crystal; system; theory; ΔS with respect to the free reactants at 298 K and 1 bar [J/(mol K)]; Hirshfeld charge of the first reactant fragment [e]; net spin population on the first reactant fragment
prereaction complex for gas-phase formation of Ni(NH2NH)Cl and HCl from NiCl2 and N2H4 by protonolysis; triplet state; ωB97X-D3(BJ); -130.4; -0.26; 1.91